LDA gives the (10-10) facet of ordered Zr0.5Ti0.5N (space group R-3m) (film thickness 5.3 Å) a density of states within about 0.2 eV of the Fermi level of 0.595 states/eV per atom.
RPBE gives the (100) facet of orthorhombic platinum monosilicide (film thickness 11.3 Å) a density of states within about 0.2 eV of the Fermi level of 0.290 states/eV per atom.
PW91 predicts that a (110) film of Ca (about 10 Å thick, with Sr for the outermost Ca) has a density of states within about 0.2 eV of the Fermi level of 1.451 states/eV per atom.
PBEsol gives the (010) facet of O4TaW (space group Cmmm) (film thickness 3.5 Å) (remark: doubtful) a density of states within about 0.2 eV of the Fermi level of 0.435 states/eV per atom.